Simulation summary

CaEu2Zn2Ga (I4mm, No. 107) was studied in GGA-PBEsol, where its magnetization M equals 2.33 μB/atom.
Within r2SCAN meta-GGA, Hf2MoVN2 (Pm, No. 6) is found to have a volumetric mass density of 11.24 g/cm3, a mean nearest-neighbor separation of 2.100 Å, a lattice parameter a of 4.872 Å, a lattice parameter b of 3.034 Å, a unit-cell parameter c of 5.317 Å and an angle between the a and c axes of the conventional cell of 91.76 °.
Within GGA-PBEsol, CdZn4Se4Te (R3m, No. 160) (external pressure of 1.5 GPa) is found to have a volume per atom of 23.9 Å³/atom.
Within MACE-MPA-0 (machine-learned potential), Pd6AgAu3Sn2 (Cm, No. 8) is found to have a B0 of 128 GPa.
Within LAK, Ba3Mg3Sb2AsH3 (R3, No. 146) is found to have a CBM effective mass of 0.43 mₑ.
Within PET-OMat-S (machine-learned potential), HfNi2Si2 (I4/mmm, No. 139) (uniaxially strained by -2% along [001]) is found to have a volume per atom of 13.5 Å³/atom.
GaSbOS2 (P4/nmm) was studied in r2SCAN+rVV10 (remark: doubtful: it includes the strain energy of another functional's geometry), where its ΔEf equals -0.66 eV/atom.
MgHg4O5 (I4/m, No. 87) (lattice fixed to that of MgCd4O5) was studied in HSE06 hybrid DFT, where its calculated band-gap energy equals 0.00 eV.